Simulation summary

gaseous Cr(C2H4)(CO)4, name: tetracarbonyl(ethylene)chromium by ωB97M-V//ωB97X-D3(BJ) -> energy change of the anion on relaxation from the neutral geometry -0.30 eV